Q: What does rev-vdW-DF2//r²SCAN+rVV10 give for the reaction CH3* → CH2* + H* (decomposition of an adsorbed fragment; the group's H moves to a surface N atom that is three or more bonds from its site, and its C atom bonds to a surface In atom that is two bonds from its site) at two bonded surface atoms (In-CH3 and N-H) on otherwise clean (10-10)-oriented InN surface (lateral cell area of 1.61 nm²) (remark: r2SCAN+rVV10 missed its lab check on barriers; its electronic state is in doubt; the path was followed in a higher electronic state)?
A: The reaction barrier is 1.18 eV and the reverse barrier height Eb,rev is 1.03 eV.

Q: What does rev-vdW-DF2//r²SCAN+rVV10 give for the etch step (*O)2Si(OH)2 + H2O(g) → (*O)Si(OH)3 + *OH (H2O breaking the Si-O back bond, with a neighbouring group of the surface as the proton's relay; once the site has reacted with 1 H2O) on amorphous Si2N2O with NH2, OH and NH surface densities of 1.7, 3.4 and 3.4 nm⁻², respectively (reacting Si initially has O nearest neighbors at 1.60, 1.63, 1.63 and 1.63 Å and loses its bond to the one at 1.63 Å, 1.18 nm² cell) (remark: r2SCAN+rVV10 missed its lab check on barriers; its edge-sharing tetrahedra may be unusually reactive; one patch of a glass that a learned potential made; one site of one small amorphous model; the surface is metastable, as it has a lower form)?
A: The forward barrier from the adsorbed state is 1.06 eV, the transition-state energy relative to the separated reactants is 0.30 eV, the activation energy Ea of the reverse reaction from an intermediate is 0.93 eV and the effective activation energy Ea,eff (greatest rise from any state to any later state) is 1.06 eV.